r²SCAN+D3(BJ) gives antimony(III) sulfide [P2$_1$/c] (+0.8% biaxial strain in the (010) plane) an E(ε) − E(0) of 0.713 meV atom⁻¹ and an average in-plane stress (σ$_{xx}$ + σ$_{yy}$)/2 (tensile > 0) of 0.546 GPa.
PET-MAD-S 1.6 (machine-learned potential) gives MoVN$_2$ [P$\bar{6}$] a G$_{Hill}$ of 189.7 GPa, an isotropic Young's modulus in the Voigt–Reuss–Hill (VRH) scheme of 466.5 GPa, an elastic stiffness constant C$_{11}$ of 522.0 GPa, an elastic stiffness constant C$_{12}$ of 182.6 GPa, an elastic stiffness constant C$_{13}$ of 126.1 GPa and an elastic stiffness constant C$_{33}$ of 677.7 GPa.